DFT results

| Compound | Symmetry | System | Theory | Remark | Result |
|---|---|---|---|---|---|
| AgGaSi2P4 | I-42m | - | r²SCAN+rVV10 | - | shear modulus 50 GPa; modulus of elasticity in tension 127 GPa |
| calcite LuBO3 | R-3c | - | HSE06 | - | computed minimum direct band gap 7.35 eV; computed band gap in the presence of spin-orbit coupling 6.98 eV |
| NaPrSnSeS2 | P3m1 | - | r²SCAN+rVV10 | 4f levels left out | computed minimum direct band gap 2.06 eV |
| Ce2O2Se | Pnnm | - | Boltzmann equation in r²SCAN | - | coherence fraction κC/(κP + κC) at 300 K from r2SCAN BTE calculations 3.07 %; average relative linewidth ⟨Γ/ω⟩ at 300 K from the r2SCAN phonon Boltzmann equation 2.28 % |
| BeB2 | F-43m | gap: HSE06 | MPB, on r²SCAN with the gap of HSE06 | - | minimum wavelength for anomalous GVD in a waveguide 927 nm |
| Cu4CdZnSn2S8 | P-42m | - | HSE06 | - | E_f -0.56 eV atom⁻¹ |
| Rb2HfO3 | Cmc21 | - | r²SCAN0 | - | computed energy band gap 5.41 eV |
| Si3B3O9N | P-6c2 | - | r2SCAN | - | volume per atom 11.2 Å³/atom |
| TaSe3 (tantalum triselenide) | P2_1/m | - | optB86b-vdW | - | density 7.99 g/cc; ΔE vs. competing phases 18 meV atom⁻¹; DOS at EF 0.22 per eV per atom |
| Ni2GaAl | P-6m2 | spin-orbit: if heavy | r2SCAN | - | r2SCAN resistivity of a square wire of width 8 nm at 300 K, including any spin-orbit correction 7.2 μΩ·cm |
| CaMgZn4Al4Ge4 | P-3m1 | - | r2SCAN | - | phonon-limited resistivity along the most conductive direction at 300 K 8.95 μΩ·cm; resistivity anisotropy ρ_max/ρ_min 27.92; r2SCAN electron-phonon resistivity at 77 K in the Ziman approximation 2.02 μΩ·cm; phonon-limited temperature coefficient of resistivity α (r2SCAN, 300 K) 0.369 % per K; r2SCAN Drude scattering time τ at 300 K 29.7 fs; plasma energy ħω_p (r2SCAN) 3.54 eV |
| NdYO2(O2) | Cm | - | r2SCAN | - | volume per atom 13.7 Å³/atom |
| PtAuTe4 (platinum gold telluride) | P-3m1 | - | r²SCAN+rVV10 | - | ρλ figure of merit 18.3 10⁻¹⁶ Ω m²; ρλ along the best axis 16.2 10⁻¹⁶ Ω m²; (ρλ)_max (worst axis) 24.8 10⁻¹⁶ Ω m²; current spin polarisation (positive for majority spin) 0.00 % |
| Cs2ZnSn | Cmcm | - | evGW0 | - | computed energy band gap 1.33 eV |
| Si2CS2 | I-4m2 | temperature: 300 | Boltzmann equation in r²SCAN+rVV10 | - | κl,avg (300 K, phonon BTE, r2SCAN) 98.25 W m⁻¹ K⁻¹; mean relative phonon linewidth at 300 K (dispersion-corrected r2SCAN) 0.3 %; coherence fraction κC/(κP + κC) at 300 K from r2SCAN BTE calculations 0.12 % |
| CaSm2Ni2 | R-3m | - | r2SCAN | - | density 5.47 g/cc; ΔE vs. competing phases 44 meV atom⁻¹; DOS at EF 1.00 per eV per atom |
| cubic trihafnium tetranitride | - | - | PBEsol, with HSE06's band energies | - | share of electron resistivity from LA and TA phonon scattering (nearest 5%) 10 %; electron momentum relaxation time 96 fs; best-axis electron mobility from a full-matrix-element calculation 400 cm²/(V s); abs(S) at ne = 10¹⁸ cm⁻³ (same model) 380 uV/K; DOS effective mass m*d of electrons with HSE06 band energies 0.65 m₀; weighted electron mobility μ(m*_DOS/me)^(3/2) 210 cm²/(V s) |
| NaBa4Be2Zr2B6O18ICl2 | P4_2nm | - | r2SCAN | - | electronic part of the relative permittivity (εel) 3.11; lowest optical phonon frequency at Γ 24 1/cm; frequency of the highest optical mode at the Γ point (LO–TO splitting included) 1426 1/cm; average frequency ω_avg of the polar lattice vibrations 115 1/cm |
| Pb15TiO17 | Pmm2 | - | HSE06 | - | computed energy band gap 1.93 eV |
| InGaS2 (indium gallium sulfide) | Pmn2_1 | - | r²SCAN+rVV10 | - | E_f -0.69 eV atom⁻¹ |
| Ta10Co10AlGe9 (tantalum cobalt aluminum germanide) | P-4 | (210)-oriented surface, no spin | r2SCAN | - | surface energy per unit area 2.74 J/m2 |
| Be5Al13C4N11 | P3m1 | - | DD-r²SCANH | - | computed energy band gap 1.64 eV |
| GaSi4C4N | R3m | temperature: 300 | Boltzmann equation in PET-MAD, on a structure that the potential relaxed and DFT didn't | - | κC/(κP + κC) at 300 K (phonon BTE, ML potential) 0.00 %; Γ_4ph/Γ_total of heat-carrying modes (300 K, BTE, ML potential) 2.0 %; phonon MFP at 50% of cumulative κL at 300 K from the Boltzmann transport equation with an MLIP 307.4 nm; lattice contribution to the a-axis thermal conductivity at 300 K (MLFF + BTE) 199.40 W m⁻¹ K⁻¹; bb component of the lattice thermal conductivity tensor at 300 K (BTE with MLIP force constants) 199.40 W m⁻¹ K⁻¹; lattice contribution to the c-axis thermal conductivity at 300 K from Boltzmann transport theory with a machine learning potential (MLP) 76.47 W m⁻¹ K⁻¹ |
| KBaBiHgO6 | I-4m2 | - | r2SCAN | - | volume per atom 15.4 Å³/atom |